{"formula": "Al", "sg": "Fm-3m", "case": "S migration by the interstitial mechanism", "xc": "RPBE on rescaled r²SCAN geometries", "remark": "not checked against measurements; the barrier differs much at the rougher settings that chose the path", "activation barrier for 3D migration neglecting zero-point vibrational energy [eV]": 0.45, "migration energy E_m for three-dimensional diffusion including r2SCAN ZPE [eV]": 0.42}
{"formula": "Ti2AlN", "sg": "P63/mmc", "case": "diffusion of interstitial Cl", "xc": "RPBE on rescaled r²SCAN geometries", "remark": "not checked against measurements", "activation barrier for 3D migration neglecting zero-point vibrational energy [eV]": 4.68, "migration energy E_m for three-dimensional diffusion including r2SCAN ZPE [eV]": 4.67}
{"formula": "Ti2AlC", "sg": "P63/mmc", "case": "diffusion of interstitial N", "xc": "r²SCAN+rVV10 on rescaled r²SCAN geometries", "remark": "not checked against measurements; reaching this path from the most stable site may cost more", "activation barrier for 3D migration neglecting zero-point vibrational energy [eV]": 3.67, "migration energy E_m for three-dimensional diffusion including r2SCAN ZPE [eV]": 3.64}
{"formula": "tantalum hemicarbide", "sg": "P-3m1", "case": "diffusion of interstitial B", "xc": "r²SCAN+rVV10 on rescaled r²SCAN geometries", "remark": "not checked against measurements; a lower path may have been missed", "activation barrier for 3D migration neglecting zero-point vibrational energy [eV]": 3.84, "migration energy E_m for three-dimensional diffusion including r2SCAN ZPE [eV]": 3.83}
{"formula": "HfN", "sg": "Fm-3m", "case": "Br migration by the interstitial mechanism, at rest Br takes a site of N and pushes that atom out", "xc": "r²SCAN+rVV10 on rescaled r²SCAN geometries", "remark": "not checked against measurements; the small cell strains the interstitial, raising its energy; the small cell strains the saddle, raising its energy", "activation barrier for 3D migration neglecting zero-point vibrational energy [eV]": 2.81, "migration energy E_m for three-dimensional diffusion including r2SCAN ZPE [eV]": 2.80}
{"formula": "pentatitanium trisilicide", "sg": "P63/mcm", "case": "diffusion of interstitial F", "xc": "r²SCAN+rVV10 on rescaled r²SCAN geometries", "remark": "not checked against measurements", "activation barrier for 3D migration neglecting zero-point vibrational energy [eV]": 4.48, "migration energy E_m for three-dimensional diffusion including r2SCAN ZPE [eV]": 4.48}
{"formula": "tantalum nitride", "sg": "P-6m2", "case": "diffusion of interstitial P, at the energy minimum P displaces one N atom and sits on its lattice site", "xc": "r²SCAN", "remark": "not checked against measurements; the small cell strains the interstitial, raising its energy; the small cell strains the saddle, raising its energy; a lower path may have been missed", "activation barrier for 3D migration neglecting zero-point vibrational energy [eV]": 5.71, "ZPE-corrected migration barrier for 3D diffusion [eV]": 5.69}
{"formula": "RuTi", "sg": "Pm-3m", "case": "diffusion of interstitial Cl", "xc": "PBEsol on rescaled r²SCAN geometries", "remark": "not checked against measurements", "activation barrier for 3D migration neglecting zero-point vibrational energy [eV]": 1.21, "migration energy E_m for three-dimensional diffusion including r2SCAN ZPE [eV]": 1.19}
{"formula": "titanium monosilicide", "sg": "Pnma", "case": "diffusion of interstitial Ar", "xc": "PBEsol on rescaled r²SCAN geometries", "remark": "not checked against measurements; the small cell strains the interstitial, raising its energy; the small cell strains the saddle, raising its energy; the barrier for three-dimensional diffusion is at rougher settings; one hop wasn't confirmed by a DFT saddle, so a barrier may be higher", "activation barrier for 3D migration neglecting zero-point vibrational energy [eV]": 2.05, "migration energy E_m for three-dimensional diffusion including r2SCAN ZPE [eV]": 2.03}